Computed values

DFT-r2SCAN run on CdZn3S2Te2 in Cmm2, -2% biaxial strain in the (010) plane finished: strain energy Es = 6.818 meV per atom, avg. in-plane stress (+ = tension) = -2.042 GPa